First-principles data

We ran ωB97X-D3(BJ) on the gas-phase ligand-exchange reaction YCl3 + SiH2I2 → YCl2I + SiH2ClI and found that its R_Y–Cl (reacting bond in reactant 1) is 2.43 Å, its Y-Cl Mayer BO (reacting bond, reactant 1) is 1.02, its q_Hirshfeld(Y) in the first reactant is 0.87 e, its reacting Si-I bond distance in reactant 2 is 2.41 Å, its Mayer bond order of the second reactant's reacting silicon–iodine bond is 1.18 and its Hirshfeld charge at the Si center of the second reactant is 0.24 e.